Simulation summary

DFT (r2SCAN) run on La2Cu2GeGa in P-6m2, No. 187 finished: calculated band-gap energy = 0.0 eV
HSEsol run on CaZn3SeTe3 in R3m, -1.6% biaxial strain in the (0001) plane finished: calculated band-gap energy = 2.1 eV
HSE06+D3(BJ) run on Sn4ZrS9Te in P3m1, No. 156 finished: calculated band-gap energy = 0.0 eV
DFT (r2SCAN) run on Hg2InAlI4 in P1, No. 1, biaxial ε∥ = +1.5%, (001) plane finished: calculated band-gap energy = 2.1 eV